Calculated properties

At the LAK on r2SCAN geometries level, an In atom (bonded to 6 O at 2.13 to 2.32 Å) in amorphous In-Zn mixed oxide with a molar In-to-Zn ratio of 1:2 (quenched structure 7, no defects) (remark: such values missed their lab check, which had only other elements; a learned potential made the glass) shows a quadrupole coupling constant C_Q of ¹¹⁵In of -155 MHz.

According to r2SCAN+rVV10, the ligand transfer Cl* + Hacac → acac* + HCl, which hands acac to a top Hf atom (originally bonded to 4 O and 3 Cl) on Cl-terminated m-HfO2(-111) (9.2 Cl nm⁻²) (1.31 nm² surface cell) (remark: not checked against measurements; a far lower form of the product probably exists; includes the strain of a crowded layer) has a ΔE (separated reactants → separated products) of 0.29 eV, an energy change from the separated reactants to the products as adsorbed, desorption not included of -0.08 eV and an energy of the desorbed gaseous product relative to its adsorbed state of 0.37 eV.

According to PBE0-D3(BJ)/SMD//B3LYP-D4, the aqueous cleavage of the Zn-O bond of Zn(OH)(H2O)2-OGa(OH)2(H2O) (a cluster model of an oxide of In, Ga, Zn or Sn, such as IGZO or ITO) by HF with H3O⁺ (1 M pre-complexed etchant, +3 explicit H2O, new metal-ligand bond forms first) (remark: this method missed its lab check; includes the metal's uptake of water; the metal may hold too few waters; forms with a further bridge, which can be much lower, were left out) has a ΔG of the reactant complex vs. separated reactants (25 °C) of -74.8 kJ/mol.

At the transition-state theory on HSE06//r2SCAN+rVV10 with r2SCAN+rVV10's prefactor level, Al adatom on monolayer WSe2, biaxial tensile strain ε = 3%, single-adatom limit (remark: the same calculation in r2SCAN+rVV10 missed its lab check on barriers; the program warned about an electronic state; may depend on the cell and k-mesh) shows a single-path hopping rate in the most favourable direction at 25 °C of 1.3e+07 s⁻¹, a single-path hopping rate in the most favourable direction at 100 °C of 1.7e+08 s⁻¹, a single-path hopping rate in the most favourable direction at 250 °C of 3.3e+09 s⁻¹ and a single-path hopping rate in the most favourable direction at 400 °C of 1.7e+10 s⁻¹.